Computed values

Crystal & Case & Method & Remark & Result \\
\hline
the reaction CH3CH2NHCH3* → CH3CHNHCH3* + H* on Ir(111) & - & r2SCAN+rVV10//rev-vdW-DF2 & the same calculation in rev-vdW-DF2 missed its lab check & activation barrier from the adsorbed reactant 0.67 eV; energy of the transition state relative to the gas-phase reactant -1.17 eV \\
4H polytype of SiC (P6₃mc) in which phosphorus occupies 0.781% of the carbon sites (3.8×10²⁰ dopants per cm³) & neutral dopants periodically arranged on quasi-cubic sites (4 Si neighbors, symmetry 3m), undoped lattice constants from r2SCAN, SOC omitted & r²SCAN & the same calculation in HSE06 missed its lab check; another form is close in energy, and other methods may prefer it; the mass is rough, as the band is strongly mixed & optical effective mass of the electrons 0.409 m_e; unscreened plasma energy 1.13 eV \\